Relaxed structures from a DFT study of an ordered alloy with Zn on 1 of 16 Ru sites in Ru (P63/mmc); neutral Ru15Zn cell of symmetry P-6m2, in tension along [0001]

They can include metastable forms, forms that only their symmetry keeps from distorting, and reference structures, such as a clean host or a free molecule. Many lattices were held, and may come from another functional.

The crystal with its guest (Ru15Zn), relaxed in r2SCAN with the lattice free:
{"group": "P-6m2", "cell": {"a": 5.409, "c": 8.534}, "sites": [["Ru", "1b", 0, 0, 0.5], ["Ru", "2i", "2/3", "1/3", 0.2496], ["Ru", "3j", 0.5009, 0.0018, 0], ["Ru", "3k", 0.5012, 0.0025, 0.5], ["Ru", "6n", 0.166, 0.3319, 0.2534], ["Zn", "1a", 0, 0, 0]]}

The crystal with its guest (Ru15Zn), relaxed in r2SCAN with its tensile strain held at 1% and its other strains free:
{"group": "P-6m2", "cell": {"a": 5.396, "c": 8.62}, "sites": [["Ru", "1b", 0, 0, 0.5], ["Ru", "2i", "2/3", "1/3", 0.2494], ["Ru", "3j", 0.5008, 0.0016, 0], ["Ru", "3k", 0.5013, 0.0026, 0.5], ["Ru", "6n", 0.166, 0.3321, 0.2541], ["Zn", "1a", 0, 0, 0]]}

The crystal with its guest (Ru15Zn), relaxed in r2SCAN with its tensile strain held at 2.5% and its other strains free:
{"group": "P-6m2", "cell": {"a": 5.377, "c": 8.748}, "sites": [["Ru", "1b", 0, 0, 0.5], ["Ru", "2i", "2/3", "1/3", 0.2489], ["Ru", "3j", 0.5006, 0.0012, 0], ["Ru", "3k", 0.5015, 0.003, 0.5], ["Ru", "6n", 0.1662, 0.3323, 0.2552], ["Zn", "1a", 0, 0, 0]]}

The crystal with its guest (Ru15Zn), relaxed in r2SCAN with its tensile strain held at 5% and its other strains free:
{"group": "P-6m2", "cell": {"a": 5.351, "c": 8.961}, "sites": [["Ru", "1b", 0, 0, 0.5], ["Ru", "2i", "2/3", "1/3", 0.2475], ["Ru", "3j", 0.5002, 0.0004, 0], ["Ru", "3k", 0.5018, 0.0036, 0.5], ["Ru", "6n", 0.1664, 0.3328, 0.2577], ["Zn", "1a", 0, 0, 0]]}

The crystal with its guest (Ru15Zn), relaxed in r2SCAN with its tensile strain held at 7.5% and its other strains free:
{"group": "P-6m2", "cell": {"a": 5.326, "c": 9.174}, "sites": [["Ru", "1b", 0, 0, 0.5], ["Ru", "2i", "2/3", "1/3", 0.2425], ["Ru", "3j", 0.001, 0.5005, 0], ["Ru", "3k", 0.5023, 0.0045, 0.5], ["Ru", "6n", 0.1667, 0.3334, 0.2615], ["Zn", "1a", 0, 0, 0]]}

The crystal with its guest (Ru15Zn), relaxed in r2SCAN with its tensile strain held at 10% and its other strains free:
{"group": "P-6m2", "cell": {"a": 5.302, "c": 9.388}, "sites": [["Ru", "1b", 0, 0, 0.5], ["Ru", "2i", "2/3", "1/3", 0.2332], ["Ru", "3j", 0.0031, 0.5015, 0], ["Ru", "3k", 0.503, 0.0061, 0.5], ["Ru", "6n", 0.1668, 0.3336, 0.2664], ["Zn", "1a", 0, 0, 0]]}

The crystal with its guest (Ru15Zn), relaxed in r2SCAN with its tensile strain held at 15% and its other strains free:
{"group": "P-6m2", "cell": {"a": 5.255, "c": 9.814}, "sites": [["Ru", "1b", 0, 0, 0.5], ["Ru", "2i", "2/3", "1/3", 0.2207], ["Ru", "3j", 0.0059, 0.5029, 0], ["Ru", "3k", 0.5046, 0.0091, 0.5], ["Ru", "6n", 0.1663, 0.3326, 0.2761], ["Zn", "1a", 0, 0, 0]]}

The crystal with its guest (Ru15Zn), relaxed in r2SCAN with its tensile strain held at 17.5% and its other strains free:
{"group": "P-6m2", "cell": {"a": 5.233, "c": 10.028}, "sites": [["Ru", "1f", "2/3", "1/3", 0.5], ["Ru", "2h", "1/3", "2/3", 0.216], ["Ru", "3j", 0.1637, 0.3274, 0], ["Ru", "3k", 0.1722, 0.3444, 0.5], ["Ru", "6n", 0.3349, 0.1674, 0.2809], ["Zn", "1e", "2/3", "1/3", 0]]}

The crystal with its guest (Ru15Zn), relaxed in r2SCAN with its tensile strain held at 12.5% and its other strains free:
{"group": "P-6m2", "cell": {"a": 5.277, "c": 9.601}, "sites": [["Ru", "1b", 0, 0, 0.5], ["Ru", "2i", "2/3", "1/3", 0.2255], ["Ru", "3j", 0.0048, 0.5024, 0], ["Ru", "3k", 0.5039, 0.0078, 0.5], ["Ru", "6n", 0.1665, 0.333, 0.2713], ["Zn", "1a", 0, 0, 0]]}

The crystal with its guest (Ru15Zn), relaxed in PBEsol with the lattice free:
{"group": "P-6m2", "cell": {"a": 5.384, "c": 8.508}, "sites": [["Ru", "1b", 0, 0, 0.5], ["Ru", "2i", "2/3", "1/3", 0.2496], ["Ru", "3j", 0.5008, 0.0016, 0], ["Ru", "3k", 0.5011, 0.0023, 0.5], ["Ru", "6n", 0.1661, 0.3322, 0.2533], ["Zn", "1a", 0, 0, 0]]}

The crystal with its guest (Ru15Zn), relaxed in PBEsol with its tensile strain held at 1% and its other strains free:
{"group": "P-6m2", "cell": {"a": 5.371, "c": 8.593}, "sites": [["Ru", "1b", 0, 0, 0.5], ["Ru", "2i", "2/3", "1/3", 0.2496], ["Ru", "3j", 0.5007, 0.0014, 0], ["Ru", "3k", 0.5012, 0.0024, 0.5], ["Ru", "6n", 0.1661, 0.3323, 0.2539], ["Zn", "1a", 0, 0, 0]]}

The crystal with its guest (Ru15Zn), relaxed in PBEsol with its tensile strain held at 2.5% and its other strains free:
{"group": "P-6m2", "cell": {"a": 5.353, "c": 8.72}, "sites": [["Ru", "1b", 0, 0, 0.5], ["Ru", "2i", "2/3", "1/3", 0.2491], ["Ru", "3j", 0.5006, 0.0011, 0], ["Ru", "3k", 0.5013, 0.0027, 0.5], ["Ru", "6n", 0.1663, 0.3326, 0.255], ["Zn", "1a", 0, 0, 0]]}

The crystal with its guest (Ru15Zn), relaxed in PBEsol with its tensile strain held at 5% and its other strains free:
{"group": "P-6m2", "cell": {"a": 5.326, "c": 8.933}, "sites": [["Ru", "1b", 0, 0, 0.5], ["Ru", "2i", "2/3", "1/3", 0.2478], ["Ru", "3j", 0.5002, 0.0004, 0], ["Ru", "3k", 0.5016, 0.0032, 0.5], ["Ru", "6n", 0.1666, 0.3331, 0.2574], ["Zn", "1a", 0, 0, 0]]}

The crystal with its guest (Ru15Zn), relaxed in PBEsol with its tensile strain held at 7.5% and its other strains free:
{"group": "P-6m2", "cell": {"a": 5.302, "c": 9.146}, "sites": [["Ru", "1b", 0, 0, 0.5], ["Ru", "2i", "2/3", "1/3", 0.2449], ["Ru", "3j", 0.0006, 0.5003, 0], ["Ru", "3k", 0.5018, 0.0036, 0.5], ["Ru", "6n", 0.1668, 0.3337, 0.2605], ["Zn", "1a", 0, 0, 0]]}

The crystal with its guest (Ru15Zn), relaxed in PBEsol with its tensile strain held at 10% and its other strains free:
{"group": "P-6m2", "cell": {"a": 5.278, "c": 9.358}, "sites": [["Ru", "1b", 0, 0, 0.5], ["Ru", "2i", "2/3", "1/3", 0.2359], ["Ru", "3j", 0.0023, 0.5011, 0], ["Ru", "3k", 0.5024, 0.0049, 0.5], ["Ru", "6n", 0.167, 0.334, 0.2652], ["Zn", "1a", 0, 0, 0]]}

The crystal with its guest (Ru15Zn), relaxed in PBEsol with its tensile strain held at 15% and its other strains free:
{"group": "P-6m2", "cell": {"a": 5.23, "c": 9.784}, "sites": [["Ru", "1b", 0, 0, 0.5], ["Ru", "2i", "2/3", "1/3", 0.222], ["Ru", "3j", 0.005, 0.5025, 0], ["Ru", "3k", 0.5034, 0.0068, 0.5], ["Ru", "6n", 0.1667, 0.3334, 0.2739], ["Zn", "1a", 0, 0, 0]]}

The crystal with its guest (Ru15Zn), relaxed in PBEsol with its tensile strain held at 17.5% and its other strains free:
{"group": "P-6m2", "cell": {"a": 5.207, "c": 9.996}, "sites": [["Ru", "1b", 0, 0, 0.5], ["Ru", "2i", "2/3", "1/3", 0.2168], ["Ru", "3j", 0.0053, 0.5026, 0], ["Ru", "3k", 0.5041, 0.0082, 0.5], ["Ru", "6n", 0.1665, 0.3329, 0.2786], ["Zn", "1a", 0, 0, 0]]}

The crystal with its guest (Ru15Zn), relaxed in PBEsol with its tensile strain held at 12.5% and its other strains free:
{"group": "P-6m2", "cell": {"a": 5.253, "c": 9.571}, "sites": [["Ru", "1f", "2/3", "1/3", 0.5], ["Ru", "2h", "1/3", "2/3", 0.2276], ["Ru", "3j", 0.1647, 0.3293, 0], ["Ru", "3k", 0.1696, 0.3393, 0.5], ["Ru", "6n", 0.333, 0.1665, 0.2695], ["Zn", "1e", "2/3", "1/3", 0]]}

The crystal with its guest (Ru15Zn), relaxed in PBEsol with its tensile strain held at 13.75% and its other strains free:
{"group": "P-6m2", "cell": {"a": 5.242, "c": 9.677}, "sites": [["Ru", "1b", 0, 0, 0.5], ["Ru", "2i", "2/3", "1/3", 0.2246], ["Ru", "3j", 0.0045, 0.5023, 0], ["Ru", "3k", 0.5032, 0.0064, 0.5], ["Ru", "6n", 0.1668, 0.3336, 0.2718], ["Zn", "1a", 0, 0, 0]]}

The crystal with its guest (Ru15Zn), relaxed in RPBE with the lattice free:
{"group": "P-6m2", "cell": {"a": 5.474, "c": 8.643}, "sites": [["Ru", "1f", "2/3", "1/3", 0.5], ["Ru", "2h", "1/3", "2/3", 0.2496], ["Ru", "3j", 0.1675, 0.335, 0], ["Ru", "3k", 0.168, 0.3361, 0.5], ["Ru", "6n", 0.3342, 0.1671, 0.2539], ["Zn", "1e", "2/3", "1/3", 0]]}

The crystal with its guest (Ru15Zn), relaxed in RPBE with its tensile strain held at 1% and its other strains free:
{"group": "P-6m2", "cell": {"a": 5.46, "c": 8.729}, "sites": [["Ru", "1b", 0, 0, 0.5], ["Ru", "2i", "2/3", "1/3", 0.2494], ["Ru", "3j", 0.5007, 0.0015, 0], ["Ru", "3k", 0.5014, 0.0029, 0.5], ["Ru", "6n", 0.1663, 0.3326, 0.2545], ["Zn", "1a", 0, 0, 0]]}

The crystal with its guest (Ru15Zn), relaxed in RPBE with its tensile strain held at 2.5% and its other strains free:
{"group": "P-6m2", "cell": {"a": 5.442, "c": 8.859}, "sites": [["Ru", "1b", 0, 0, 0.5], ["Ru", "2i", "2/3", "1/3", 0.2489], ["Ru", "3j", 0.5006, 0.0011, 0], ["Ru", "3k", 0.5016, 0.0032, 0.5], ["Ru", "6n", 0.1665, 0.3329, 0.2557], ["Zn", "1a", 0, 0, 0]]}

The crystal with its guest (Ru15Zn), relaxed in RPBE with its tensile strain held at 5% and its other strains free:
{"group": "P-6m2", "cell": {"a": 5.416, "c": 9.075}, "sites": [["Ru", "1b", 0, 0, 0.5], ["Ru", "2i", "2/3", "1/3", 0.2476], ["Ru", "3j", 0.5002, 0.0003, 0], ["Ru", "3k", 0.5019, 0.0037, 0.5], ["Ru", "6n", 0.1667, 0.3334, 0.2582], ["Zn", "1a", 0, 0, 0]]}

The crystal with its guest (Ru15Zn), relaxed in RPBE with its tensile strain held at 7.5% and its other strains free:
{"group": "P-6m2", "cell": {"a": 5.391, "c": 9.291}, "sites": [["Ru", "1b", 0, 0, 0.5], ["Ru", "2i", "2/3", "1/3", 0.2429], ["Ru", "3j", 0.001, 0.5005, 0], ["Ru", "3k", 0.5023, 0.0046, 0.5], ["Ru", "6n", 0.167, 0.334, 0.2621], ["Zn", "1a", 0, 0, 0]]}

The crystal with its guest (Ru15Zn), relaxed in RPBE with its tensile strain held at 10% and its other strains free:
{"group": "P-6m2", "cell": {"a": 5.368, "c": 9.507}, "sites": [["Ru", "1b", 0, 0, 0.5], ["Ru", "2i", "2/3", "1/3", 0.2342], ["Ru", "3j", 0.0028, 0.5014, 0], ["Ru", "3k", 0.5029, 0.0059, 0.5], ["Ru", "6n", 0.167, 0.334, 0.2668], ["Zn", "1a", 0, 0, 0]]}

The crystal with its guest (Ru15Zn), relaxed in RPBE with its tensile strain held at 15% and its other strains free:
{"group": "P-6m2", "cell": {"a": 5.321, "c": 9.939}, "sites": [["Ru", "1b", 0, 0, 0.5], ["Ru", "2i", "2/3", "1/3", 0.2215], ["Ru", "3j", 0.0055, 0.5027, 0], ["Ru", "3k", 0.5042, 0.0084, 0.5], ["Ru", "6n", 0.1665, 0.333, 0.276], ["Zn", "1a", 0, 0, 0]]}

The crystal with its guest (Ru15Zn), relaxed in RPBE with its tensile strain held at 17.5% and its other strains free:
{"group": "P-6m2", "cell": {"a": 5.299, "c": 10.156}, "sites": [["Ru", "1b", 0, 0, 0.5], ["Ru", "2i", "2/3", "1/3", 0.2165], ["Ru", "3j", 0.0056, 0.5028, 0], ["Ru", "3k", 0.5051, 0.0102, 0.5], ["Ru", "6n", 0.1661, 0.3322, 0.2807], ["Zn", "1a", 0, 0, 0]]}

The crystal with its guest (Ru15Zn), relaxed in RPBE with its tensile strain held at 12.5% and its other strains free:
{"group": "P-6m2", "cell": {"a": 5.343, "c": 9.723}, "sites": [["Ru", "1f", "2/3", "1/3", 0.5], ["Ru", "2h", "1/3", "2/3", 0.2264], ["Ru", "3j", 0.1644, 0.3289, 0], ["Ru", "3k", 0.1703, 0.3406, 0.5], ["Ru", "6n", 0.3332, 0.1666, 0.2714], ["Zn", "1e", "2/3", "1/3", 0]]}
